Relaxed structures from a DFT study of N on O's site next to Si on Hf's site in HfSiO4 (I41/amd)

They can include metastable forms, forms that only their symmetry keeps from distorting, and reference structures, such as a clean host or a free molecule. Many lattices were held, and may come from another functional. Learned potentials proposed many of the starting structures, and made any amorphous part.

A supercell with the defect (29 Hf, 1 N, 119 O and 31 Si atoms, charge +3), relaxed in r2SCAN:
180
Lattice="9.8718 3.2906 8.9562 3.2906 -9.8718 -8.9562 -3.2906 9.8718 -8.9562" pbc="T T T"
O -0.003 0.41 -16.756
Si 0.004 1.618 -15.672
O 1.221 -1.641 -15.244
O 1.218 1.622 -14.591
Hf 3.288 1.654 -14.18
O 3.347 -0.432 -13.687
O 0.019 3.715 -13.063
Hf -0.011 1.646 -12.694
Si 3.198 -1.646 -12.644
O 2.064 1.664 -12.283
O 2.127 -4.883 -12.235
O 4.506 1.633 -12.244
O 4.49 -1.872 -11.507
O 2.071 -1.492 -11.48
Si 3.388 -4.899 -11.22
Si 3.267 1.69 -11.216
Hf 0.05 4.941 -11.2
O 0.004 0.421 -10.781
O 6.59 2.797 -10.791
O 0.012 2.86 -10.773
O 6.494 0.318 -10.71
O 3.49 -3.576 -10.181
O 3.204 0.417 -10.151
O 3.304 -6.035 -10.089
N 4.109 -2.255 -10.147
O 3.286 2.846 -10.092
Hf 3.29 -8.206 -9.703
Si 2.748 -1.095 -9.666
Si 0.002 1.645 -9.704
Si 6.557 1.59 -9.693
Hf 3.318 4.96 -9.713
O 1.218 -1.576 -9.278
O -1.147 4.947 -9.328
O 5.381 4.913 -9.294
O 1.261 4.958 -9.27
O 5.378 -4.976 -8.612
O 1.227 1.62 -8.629
O 7.781 1.595 -8.625
O 5.325 1.655 -8.634
O -1.201 8.239 -8.619
Hf 3.287 1.719 -8.165
Si 0.034 4.95 -8.212
Si 6.591 4.928 -8.207
Hf 3.325 -4.969 -8.125
O 3.201 -0.58 -8.023
O 3.291 -7.046 -7.802
O 3.295 3.737 -7.784
O 3.321 6.166 -7.814
Si 7.264 -1.658 -7.725
O 3.261 -3.03 -7.644
O 6.414 -2.897 -7.163
O 6.417 -0.406 -7.189
O -0.015 3.736 -7.129
O 6.585 3.71 -7.134
O -0.028 6.149 -7.107
O 6.584 6.145 -7.134
Si 3.244 -1.712 -6.776
Hf 6.579 -4.955 -6.715
Hf 6.567 1.644 -6.724
Hf -0.023 1.652 -6.715
Si 3.297 4.969 -6.72
Hf -0.002 8.234 -6.721
O 8.37 -1.647 -6.354
O 2.07 -5.03 -6.258
O 4.525 -5.028 -6.265
O 2.066 1.628 -6.313
O 4.473 1.6 -6.316
O 8.652 1.578 -6.321
O 2.063 8.2 -6.291
O 4.506 8.248 -6.302
O 2.042 -1.58 -5.68
O 4.43 -1.564 -5.654
O 2.068 4.973 -5.658
O 4.507 4.943 -5.639
O 8.661 4.922 -5.636
Si 3.298 -4.962 -5.204
Hf 6.402 -1.648 -5.182
Si 3.27 1.633 -5.216
Si 9.859 1.617 -5.236
Hf 0.011 4.94 -5.24
Hf 6.591 4.929 -5.232
Si 3.29 8.223 -5.234
O 6.621 -6.156 -4.802
O 6.574 -3.711 -4.804
O 6.555 0.417 -4.817
O -0.014 0.451 -4.804
O 6.555 2.848 -4.828
O -0.017 2.889 -4.811
O 6.578 7.003 -4.808
O -0.09 7.01 -4.746
O 3.308 -3.71 -4.168
O 3.283 2.866 -4.163
O 9.835 -3.683 -4.14
O 3.262 0.439 -4.123
O 9.848 0.4 -4.138
O 9.849 2.829 -4.148
O 3.328 7.015 -4.135
O 3.26 9.414 -4.112
Si 6.637 8.23 -3.76
Si 6.605 -4.935 -3.733
Hf 3.241 -1.632 -3.731
Si 6.538 1.642 -3.745
Si -0.011 1.67 -3.73
Hf 3.333 4.918 -3.745
Hf 9.949 -1.658 -3.595
O 7.823 -1.63 -3.416
O 1.263 4.948 -3.362
O 1.191 -1.627 -3.335
O 5.364 -1.643 -3.314
O 5.376 4.93 -3.321
O 7.802 4.913 -3.326
O 5.342 1.645 -2.651
O 7.76 1.646 -2.669
O 5.424 8.237 -2.659
O 7.837 8.233 -2.671
O 5.396 -4.94 -2.648
O 7.816 -4.94 -2.65
O 1.199 1.696 -2.644
Si 6.629 -1.636 -2.274
Hf 9.774 1.657 -2.277
Hf 3.453 8.194 -2.286
Hf 9.877 -4.969 -2.22
Hf 3.274 1.653 -2.228
Si 6.592 4.925 -2.244
O 3.291 -2.852 -1.839
O 9.904 -2.852 -1.794
O 3.279 -0.425 -1.828
O 9.915 -0.416 -1.787
O 3.308 3.746 -1.831
O 3.285 6.189 -1.789
O 6.64 -2.85 -1.195
O 6.627 -0.426 -1.191
O 6.588 3.714 -1.158
O 6.592 6.154 -1.189
O 6.582 10.309 -1.184
Si 3.299 -1.642 -0.752
Hf 6.697 8.227 -0.793
Si 9.907 -1.64 -0.702
Hf 6.55 1.643 -0.746
Si 3.301 4.947 -0.732
O 8.667 1.639 -0.357
O 11.093 -4.946 -0.335
O 2.07 1.647 -0.325
O 4.496 1.634 -0.327
O 4.531 8.206 -0.271
O 4.518 -1.653 0.326
O 8.678 -1.643 0.348
O 8.667 4.924 0.336
O 4.522 4.964 0.339
O 11.13 -1.622 0.351
Hf 6.595 -1.638 0.732
Hf 6.595 4.92 0.738
Hf 6.591 11.53 0.721
Si 3.284 1.634 0.756
Si 9.828 1.658 0.768
O 6.752 7.003 1.084
O 6.751 9.45 1.087
O 6.571 0.428 1.152
O 6.581 2.854 1.163
O 3.289 0.422 1.847
O 9.881 0.432 1.809
O 3.305 2.846 1.836
O 9.835 2.874 1.824
Si 6.664 8.225 2.133
Hf 9.887 -1.654 2.245
Si 6.573 1.638 2.24
O 5.369 4.982 2.647
O 7.792 4.949 2.665
O 5.366 1.635 3.332
O 7.787 1.63 3.32
O 7.645 8.224 3.401
Hf 9.861 1.659 3.732
Si 6.572 4.961 3.74
O 9.894 -0.424 4.133
O 6.58 3.737 4.816
Hf 6.571 1.653 5.214
O 8.63 1.627 5.64
O 8.648 4.978 6.308
Si 9.852 1.661 6.709
O 9.86 2.879 7.786
